Computed values

Q: What does DFT (PBEsol) give for NaCd$_2$InS$_4$ (#8)?
A: The formation enthalpy is -0.70 eV/atom.

Q: What does r2SCAN meta-GGA give for Zr6GaSb2 (P-62m)?
A: The formation enthalpy is -0.75 eV/atom.

Q: What does vdW-DF-cx give for ZrTaW$_4$ (#186)?
A: The formation enthalpy is -0.01 eV/atom.

Task: estimate the r2SCAN meta-GGA result for TaIr2RuSi2 (I4mm).
Answer: formation enthalpy -0.65 eV/atom

Task: estimate the r2SCAN meta-GGA result for Na$_2$CdSiSeS$_3$ (#8).
Answer: formation enthalpy -1.03 eV/atom

Task: estimate the r2SCAN meta-GGA result for Ag5Cu2 (R-3m).
Answer: formation enthalpy 0.08 eV/atom

Q: What does HSE06 hybrid DFT give for Ac$_4$Cu$_4$O$_4$Se$_3$S (#107)?
A: The formation enthalpy is -2.20 eV/atom.

Q: What does r2SCAN meta-GGA give for Sr$_2$Pd$_4$ZnSi$_3$ (#115)?
A: The formation enthalpy is -0.73 eV/atom.

Task: estimate the r2SCAN meta-GGA result for In$_3$GaTe$_3$Se (#8).
Answer: formation enthalpy -0.42 eV/atom

Q: What does r2SCAN-L give for MoW5Si2 (P-4m2)?
A: The formation enthalpy is -0.03 eV/atom.

Task: estimate the DFT (PBEsol) result for Zr$_2$TiNi$_4$Ge$_4$ (#71).
Answer: formation enthalpy -0.74 eV/atom

Q: What does r2SCAN meta-GGA give for Li$_2$RaGeSe$_4$ (#121)?
A: The formation enthalpy is -1.32 eV/atom.